formula; case; method; remark; thermochemical onset at 0 K [eV]
BiF4⁺ + F + 2e⁻ channel in electron ionization of gaseous BiF5; -; r2SCAN-D4//ωB97X-D3(BJ); not checked against measurements; 13.90
HfH⁺ + H + 2e⁻ channel in electron ionization of gaseous HfH2; -; CCSD(T)//ωB97X-D3(BJ); not checked against measurements; 9.69
SiCl3⁺ + H + 2e⁻ channel in electron ionization of gaseous SiHCl3; -; ωB97M-V//ωB97X-D3(BJ); not checked against measurements; 11.68
gas-phase dissociative ionization e⁻ + SiMe2I → SiMeI + CH3⁺ + 2 e⁻; -; r2SCAN-D4//ωB97X-D3(BJ); not checked against measurements; 12.65
gas-phase dissociative ionization e⁻ + SiH2(thf) → SiH(thf)⁺ + H + 2 e⁻; thf: tetrahydrofuran; PBE0-D3(BJ)//ωB97X-D3(BJ); not checked against measurements; 8.92
gas-phase dissociative ionization e⁻ + SiMe2(OtBu) → SiMe(OtBu) + CH3⁺ + 2 e⁻; -; r2SCAN-D4//ωB97X-D3(BJ); not checked against measurements; 12.47
the gas-phase dissociative ionization e⁻ + SiMe2I2 → SiMeI2⁺ + CH3 + 2 e⁻; -; CCSD(T)//ωB97X-D3(BJ); not checked against measurements; 10.71
reaction TiF4(NH3)(g) + e⁻ → TiF4⁻(g) + NH3(g); -; B2GP-PLYP-D3(BJ)//ωB97X-D3(BJ); not checked against measurements; -0.86